formula; symmetry; method; result; measured
4H-cadmium bromide; -; r2SCAN+rVV10 shifted to the HSE06 gap; "index of refraction at 589 nm for light polarized perpendicular to the c-axis 2.06; n (E ∥ c, λ = 589 nm) 2.03"; CdBr2 (R-3m): refractive index 1.866 (at 589 nm, least principal value)
MnCoGe4; I4/m, No. 87; r²SCAN; "Co–Ge nearest-neighbor distance 2.50 Å; Mn–Co nearest-neighbor distance 2.52 Å; Mn–Ge nearest-neighbor distance 2.62 Å"; -
Co(H2PO4)2·2H2O; P2_1/c, No. 14; HSE; calculated energy band gap 5.12 eV; -
Ti4Ru3Cu; Pmmm; r²SCAN; "C_abs/V of a small sphere in water (400–700 nm) 8.0 μm²/μm³; C_abs/V of a small sphere in water (700–1350 nm) 3.9 μm²/μm³"; -
Y2GeSb; Cmcm, No. 63; r2SCAN+rVV10; "n(Y 4d) per atom summed over filled states 2.1; n(Ge 4s) per atom summed over filled states 1.4; centre of gravity of the occupied Ge 4s states with respect to the Fermi energy -8.52 eV; n(Ge 4p) per atom summed over filled states 3.0; centre of gravity of the occupied Ge 4p states with respect to the Fermi energy -2.52 eV; n(Sb 5s) per atom summed over filled states 1.5"; -
Sc3HfNi8; R3m; r²SCAN; "CIELAB lightness L* 84; CIE a* 3; CIE 1976 b* coordinate 7; colour coordinate C* (CIELAB) 7"; -
Sr3BiI3; Pm-3m; r2SCAN+rVV10; "Sr–Bi nearest-neighbor distance 3.34 Å; Sr–I nearest-neighbor distance 3.34 Å"; -
chromium pentafluoride (CrF5); P2_12_12_1, No. 19; r2SCAN+U+rVV10; volume 13.5 Å³/atom; -
BiCrAsO6; C2, No. 5; r2SCAN+U; "n(Bi 6s) per atom summed over filled states 1.8; barycentre of the filled part of the Bi 6s band referenced to the valence band edge Ev -8.44 eV; n(Bi 6p) per atom summed over filled states 1.2; barycentre of the filled part of the Bi 6p band referenced to the valence band edge Ev -4.52 eV; n(Cr 3d) per atom summed over filled states 3.9; barycentre of the filled part of the Cr 3d band referenced to the valence band edge Ev -3.11 eV"; -
Dy6FeTe2; P-62m, No. 189; r2SCAN+rVV10; Fe local moment (4f moments not included) 2.46 μ_B; -
NaLi2SiF8; P2/m, No. 10; r²SCAN; net magnetization 0.08 μB/atom; -
CaNi4Zn; F-43m, No. 216; r²SCAN; "real part of the dielectric function at 633 nm -11; imaginary part of the dielectric function at 633 nm 20"; -
CaAu4In2Al; R-3m; r²SCAN; "calcium electric field gradient (Vzz) 0.37 ×10²¹ V/m²; ηQ(Ca) 0.00; magnitude of the Ca quadrupole coupling constant 0.360 MHz; highest nuclear quadrupole resonance frequency of calcium 0.077 MHz; indium electric field gradient (Vzz) 9.08 ×10²¹ V/m²; ηQ(In) 0.00"; -
Mn2Te3Se; Pm; r2SCAN+rVV10; "single-crystal elastic constant C11 38.3 GPa; single-crystal elastic constant C12 25.7 GPa; single-crystal elastic constant C13 25.5 GPa; single-crystal elastic constant C22 76.2 GPa; single-crystal elastic constant C23 26.5 GPa; single-crystal elastic constant C33 79.9 GPa"; -
Mn2PtAu6; C2/m, No. 12; r²SCAN; "manganese electric field gradient (Vzz) -1.22 ×10²¹ V/m²; ηQ(Mn) 0.76; magnitude of the Mn quadrupole coupling constant 9.74 MHz; highest nuclear quadrupole resonance frequency of manganese 2.68 MHz"; -
LaAgAl2Si; I4mm, No. 107; r²SCAN; "lanthanum electric field gradient (Vzz) 5.29 ×10²¹ V/m²; ηQ(La) 0.00; magnitude of the La quadrupole coupling constant 26.3 MHz; highest nuclear quadrupole resonance frequency of lanthanum 5.64 MHz; silver electric field gradient (Vzz) -0.41 ×10²¹ V/m²; ηQ(Ag) 0.00"; -